{"compound": "Sn₂Ge₃S₂Se₃ (010) surface", "space_group": "Cm", "system": "5.9 Å thick film", "method": "WC", "remark": "doubtful: it includes the strain energy of another functional's geometry", "E_surf [J m⁻²]": 0.44}
{"compound": "SrZnSbF", "space_group": "P4/nmm", "system": "neutral Zn-on-Sb antisite, 32-atom cell, from the pure elements", "method": "HSE06", "remark": "doubtful: it includes the strain energy of another functional's geometry", "formation energy E_f [eV]": 2.48}